First-principles data

Crystal  Symmetry  System  Method  Remark  Result
O6Sc3Y  R-3  -  LAK  -  mean atomic volume 13.5 Å^3/atom
InScTe2  P-3m1  -  SCAN  -  N(E) within ~0.2 eV of EF 0.118 states/eV per atom
Al8As4NSb3  R3m  -  PET-OMat-S (machine-learned potential)  without LO-TO splitting  highest Γ-point phonon frequency 679 1/cm
S4Ta2Te2W  P3m1  -  r2SCAN+D3(BJ)  -  density 7.847 g/cm³; average nearest-neighbor distance 2.555 Å; lattice parameter a 3.378 Å; cell parameter along the c axis 19.90 Å; mean distance d_avg of the 6 nearest atoms from the W site 2.704 Å
AgAlO2  P6_3/mmc  +2.4% (11-20) biaxial strain, out-of-plane dimension fixed  HSE06+BSE  -  reflectance R at λ = 589 nm 18.07 %; optical constant n at 589 nm 2.479
Ni8W  I4/mmm  -  DFT (LDA)  -  N(E) within ~0.2 eV of EF 1.200 states/eV per atom
Cd2Mn  P4/mmm  -  DFT (LDA)  not the ground state  mean atomic volume 19.7 Å^3/atom
B2Cr2Ni  Immm  -  r2SCAN+rVV10  doubtful: it includes the strain energy of another functional's geometry  formation energy from the elements -0.28 eV atom⁻¹
Cd2PbSSe2  Imm2  -  DFT-PBEsol  -  lowest q = 0 optical phonon frequency ν_opt (minus sign if imaginary) 20.62 1/cm
BaPdZn3  Pm-3m  at 6 GPa  DFT-HSE06  -  calculated band gap 0.00 eV
Cu3Pt2Rh2  C2/m  -  vdW-DF  -  N(E) within ~0.2 eV of EF 1.041 states/eV per atom
Ge2Ta2W  P4/mbm  -1.5% (001) biaxial strain  DFT-PBEsol  -  N(E) within ~0.2 eV of EF 0.526 states/eV per atom; elastic strain energy 7.993 meV per atom; average in-plane stress (tensile positive) -5.282 GPa